Within MVS, orthorhombic Sn2MgO3 (No. 31) ((001) in-plane biaxial strain of +2%) is found to have a strong-absorption onset (α = 10 μm⁻¹) of 2.081 eV, an optical reflectivity at a wavelength of 589 nm of 23.24 %, a k at 589 nm of 0.474, a n(193 nm) of 1.656 and a k at 193 nm of 0.900. Within DFT-r2SCAN, LuSiO (R-3m) is found to have a strong-absorption onset (α = 10 μm⁻¹) of 2.094 eV, an optical reflectivity at a wavelength of 589 nm of 34.99 %, a n(589 nm) of 3.831, a k at 589 nm of 0.482, a n(193 nm) of 1.681 and a k at 193 nm of 1.919. Within DFT-PBEsol, CdPb3SSe3 (Amm2) (Amm2 order) is found to have a strong-absorption onset (α = 10 μm⁻¹) of 1.435 eV, an optical reflectivity at a wavelength of 589 nm of 52.34 %, a n(589 nm) of 5.335, a k at 589 nm of 2.155, a n(193 nm) of 1.229 and a k at 193 nm of 1.563. Within DFT-PBEsol, YLuC3N6 (Cm) (on the lattice of YScC3N6) is found to have a strong-absorption onset (α = 10 μm⁻¹) of 3.729 eV, an optical reflectivity at a wavelength of 589 nm of 18.17 %, a n(589 nm) of 2.486, a k at 589 nm of 0.000, a n(193 nm) of 2.053 and a k at 193 nm of 1.699. Within DFT-r2SCAN, tetragonal AgNbWO6 (No. 113) is found to have a strong-absorption onset (α = 10 μm⁻¹) of 3.060 eV, an optical reflectivity at a wavelength of 589 nm of 20.74 %, a n(589 nm) of 2.673, a k at 589 nm of 0.000, a n(193 nm) of 1.655 and a k at 193 nm of 1.192. Within DFT-r2SCAN, rhombohedral Mg4ZnS5 (No. 166) is found to have a strong-absorption onset (α = 10 μm⁻¹) of 4.251 eV, an optical reflectivity at a wavelength of 589 nm of 18.28 %, a n(589 nm) of 2.494, a k at 589 nm of 0.000, a n(193 nm) of 3.301 and a k at 193 nm of 1.861. MgTe (F-43m) (-3% uniaxial strain along [111]) was studied in revPBE0, where its strong-absorption onset (α = 10 μm⁻¹) equals 4.945 eV, its optical reflectivity at a wavelength of 589 nm equals 14.73 %, its n(589 nm) equals 2.245, its k at 589 nm equals 0.000, its n(193 nm) equals 2.259 and its k at 193 nm equals 2.586. Within TASK, monoclinic TiSeS4 (No. 10) ((100) in-plane biaxial strain of -3.6%) is found to have a strong-absorption onset (α = 10 μm⁻¹) of 1.344 eV, an optical reflectivity at a wavelength of 589 nm of 44.05 %, a n(589 nm) of 2.933, a k at 589 nm of 2.345, a n(193 nm) of 1.129 and a k at 193 nm of 2.576. Within DFT (LDA), monoclinic Ga2SeSTe (No. 9) ([010], [001] shear strain component = +3%) is found to have a strong-absorption onset (α = 10 μm⁻¹) of 2.353 eV, an optical reflectivity at a wavelength of 589 nm of 29.80 %, a n(589 nm) of 3.375, a k at 589 nm of 0.299, a n(193 nm) of 1.763 and a k at 193 nm of 1.980. trigonal CsKTeF6 (No. 149) ([0001], [11-20] shear strain component = +1.2%) was studied in DD-RSH-CAM, where its strong-absorption onset (α = 10 μm⁻¹) equals 8.502 eV, its optical reflectivity at a wavelength of 589 nm equals 2.753 %, its n(589 nm) equals 1.398, its k at 589 nm equals 0.000, its n(193 nm) equals 1.509 and its k at 193 nm equals 0.000. triclinic gallium(III) chloride (No. 2) was studied in r2SCAN+D3(BJ), where its strong-absorption onset (α = 10 μm⁻¹) equals 5.342 eV, its optical reflectivity at a wavelength of 589 nm equals 7.732 %, its n(589 nm) equals 1.770, its k at 589 nm equals 0.000, its n(193 nm) equals 2.026 and its k at 193 nm equals 0.266. triclinic BaNa2SiS3Se (No. 1) was studied in DFT-PBEsol (remark: doubtful: it relaxed to a cell whose proportions differ from the given one's by over 8%), where its strong-absorption onset (α = 10 μm⁻¹) equals 3.612 eV, its optical reflectivity at a wavelength of 589 nm equals 17.93 %, its n(589 nm) equals 2.469, its k at 589 nm equals 0.000, its n(193 nm) equals 2.279 and its k at 193 nm equals 1.878. InAl4BP6 (Cm) was studied in DFT-PBEsol, where its strong-absorption onset (α = 10 μm⁻¹) equals 2.862 eV, its optical reflectivity at a wavelength of 589 nm equals 32.43 %, its n(589 nm) equals 3.641, its k at 589 nm equals 0.126, its n(193 nm) equals 1.262 and its k at 193 nm equals 2.750. SrPbPCl (Pmm2) was studied in evGW0@r2SCAN, where its strong-absorption onset (α = 10 μm⁻¹) equals 2.769 eV, its optical reflectivity at a wavelength of 589 nm equals 20.43 %, its n(589 nm) equals 2.650, its k at 589 nm equals 0.001, its n(193 nm) equals 1.446 and its k at 193 nm equals 1.724. Within TASK, monoclinic ScAgS2O8 (No. 12) is found to have a strong-absorption onset (α = 10 μm⁻¹) of 6.035 eV, an optical reflectivity at a wavelength of 589 nm of 5.690 %, a n(589 nm) of 1.627, a k at 589 nm of 0.000, a n(193 nm) of 1.929 and a k at 193 nm of 0.498. trigonal magnesium orthosilicate (No. 164) (ε_[1-100] = -2.25%, uniaxial) was studied in HSE12s, where its strong-absorption onset (α = 10 μm⁻¹) equals 8.198 eV, its optical reflectivity at a wavelength of 589 nm equals 5.201 %, its n(589 nm) equals 1.591, its k at 589 nm equals 0.000, its n(193 nm) equals 1.721 and its k at 193 nm equals 0.000. Experiment gives unstrained Mg2SiO4 (forsterite) a refractive index of 1.65 (at 589 nm, mean of principal indices). Within DFT-r2SCAN, rhombohedral BaLi4Sb2 (No. 166) ([0001], [11-20] shear strain component = +2.25%) is found to have a strong-absorption onset (α = 10 μm⁻¹) of 1.891 eV, an optical reflectivity at a wavelength of 589 nm of 36.90 %, a n(589 nm) of 3.776, a k at 589 nm of 1.061, a n(193 nm) of 0.958 and a k at 193 nm of 1.891. Within DFT-r2SCAN, monoclinic Li2CuSbS4 (No. 7) ((001) in-plane biaxial strain of -1%) is found to have a strong-absorption onset (α = 10 μm⁻¹) of 1.747 eV, an optical reflectivity at a wavelength of 589 nm of 23.83 %, a n(589 nm) of 2.382, a k at 589 nm of 1.034, a n(193 nm) of 2.472 and a k at 193 nm of 1.759. CO2 (R-3m) (at 1.5 GPa) was studied in r2SCAN+rVV10, where its strong-absorption onset (α = 10 μm⁻¹) equals 8.318 eV, its optical reflectivity at a wavelength of 589 nm equals 5.583 %, its n(589 nm) equals 1.619, its k at 589 nm equals 0.000, its n(193 nm) equals 1.873 and its k at 193 nm equals 0.000. Measurements on CO2 (solid, Pa-3) at ambient pressure find a refractive index of 1.41 (at 589 nm). orthorhombic yttrium(III) sulfide (No. 70) was studied in DFT-PBEsol, where its strong-absorption onset (α = 10 μm⁻¹) equals 2.467 eV, its optical reflectivity at a wavelength of 589 nm equals 26.66 %, its n(589 nm) equals 3.134, its k at 589 nm equals 0.034, its n(193 nm) equals 2.270 and its k at 193 nm equals 1.760. As measured, Y2S3 (P21/m) has a refractive index of 2.61 (at 589 nm, only one index listed). orthorhombic AuRhGeS4 (No. 74) was studied in DFT-r2SCAN, where its strong-absorption onset (α = 10 μm⁻¹) equals 1.428 eV, its optical reflectivity at a wavelength of 589 nm equals 40.78 %, its n(589 nm) equals 4.073, its k at 589 nm equals 1.333, its n(193 nm) equals 2.085 and its k at 193 nm equals 1.795. tetragonal CdBeZn2S4 (No. 121) was studied in DFT-PBEsol, where its strong-absorption onset (α = 10 μm⁻¹) equals 3.555 eV, its optical reflectivity at a wavelength of 589 nm equals 21.74 %, its n(589 nm) equals 2.747, its k at 589 nm equals 0.001, its n(193 nm) equals 2.350 and its k at 193 nm equals 2.334. rhombohedral KBrI6 (No. 166) was studied in DFT-PBEsol, where its strong-absorption onset (α = 10 μm⁻¹) equals 1.483 eV, its optical reflectivity at a wavelength of 589 nm equals 47.12 %, its n(589 nm) equals 3.759, its n(193 nm) equals 2.192 and its k at 193 nm equals 1.078. Within evGW0@r2SCAN, cubic perovskite potassium cadmium fluoride is found to have a strong-absorption onset (α = 10 μm⁻¹) of 8.924 eV, an optical reflectivity at a wavelength of 589 nm of 2.597 %, a n(589 nm) of 1.384, a k at 589 nm of 0.000, a n(193 nm) of 1.456 and a k at 193 nm of 0.000. In experiments on KCdF3 (Pnma), the refractive index is 1.46 (at 589 nm).